Calculated properties

When HfTiO4 (space group C2) (+2% biaxial strain in the (001) plane) is calculated with B3LYP, the calculated lowest direct band-gap energy E_dir is 4.894 eV.

When 2H-MoTe2 (space group P63/mmc) is calculated with LDA, the hole effective mass m_h* harmonically averaged over directions is 1.503 mₑ.

When Y3ScO6 (space group R3) is calculated with PW91 (remark: doubtful: it includes the strain energy of another functional's geometry), the enthalpy of formation is -3.60 eV atom⁻¹.

We ran PBE on Pb2BiNbO6 (space group P4/mmm) and found that its enthalpy of formation is -1.46 eV atom⁻¹.